First-principles data

free-standing (101) slab of tetragonal (P42/nmc) HfO2 with 6 cation layers, indexed on a 3.6 × 3.6 × 5.2 Å cell, bare, doped with 1 La for Hf and 1 interstitial H per 45 Å² cell, dopants in the middle layers
functional: LDA on r2SCAN+rVV10 geometries
remark: not checked against measurements; the doped film is only metastable
E_sol vs. La2O3 (hexagonal, consumed), H2O (consumed) and HfO2 (monoclinic, released): 0.283 eV per La
absolute change in vacuum-level offset upon doping: 0.18 eV